First-principles data

| formula | system | theory | remark | ¹⁷O A_iso [MHz] | anisotropic ¹⁷O hyperfine coupling constant b (A∥ = a + 2b) [MHz] |
|---|---|---|---|---|---|
| zincblende gallium arsenide | silicon–oxygen defect pair (Si_{Ga}–O_{As}), charge -1, spin 1/2, about Cs symmetry, nucleus: O with 1 Si at 1.60 Å and 1 Ga at 1.95 Å, part of the defect, 2.95 Å from the atom with the most spin | HSE06 hybrid DFT | this charge is never the stable one; rough, as it's sensitive to the k-mesh | -2.99 | -2.33 |